Simulation summary

Si(111) with a monolayer of H (one on each outermost Si atom), etch step (*Si)SiH2F + H(g) → *Si• + SiH3F(g) (H• breaking the last Si-Si back bond), periodic slab with a lateral area of 1.15 nm² by HSE06-D3(BJ)//r2SCAN+rVV10 (remark: not checked against measurements) → adsorption energy before reaction (negative if bound) -0.02 eV, reaction energy (from the separated reactants to the separated products) -0.85 eV, reaction energy (from the separated reactants to the adsorbed products, before desorption) -1.15 eV, desorption energy of the gaseous product 0.30 eV
SiO2(101) surface in the α-cristobalite phase with a silanol number of 4.9 OH/nm² (single silanols), etch step (*NH)SiF2(CH3) + HF(g) → *NH2 + SiF3(CH3)(g) (HF breaking the last Si-N back bond), periodic slab with a lateral area of 1.63 nm² by rev-vdW-DF2//r2SCAN+rVV10 (remark: not checked against measurements) → adsorption energy before reaction (negative if bound) -0.46 eV, reaction energy (from the separated reactants to the separated products) -0.50 eV, reaction energy (from the separated reactants to the separated products, at the best site found) -0.64 eV, reaction energy (from the separated reactants to the adsorbed products, before desorption) -0.94 eV, desorption energy of the gaseous product 0.43 eV
Ge(111) with a monolayer of H (one on each outermost Ge atom), etch step (*Ge)SiI3 + H2O(g) → *GeH + SiI3(OH)(g) (H2O breaking the last Si-Ge back bond), periodic slab with a lateral area of 1.25 nm² by rev-vdW-DF2//r2SCAN+rVV10 (remark: not checked against measurements) → adsorption energy before reaction (negative if bound) -0.21 eV, reaction energy (from the separated reactants to the separated products) -0.08 eV, reaction energy (from the separated reactants to the adsorbed products, before desorption) -0.51 eV, desorption energy of the gaseous product 0.43 eV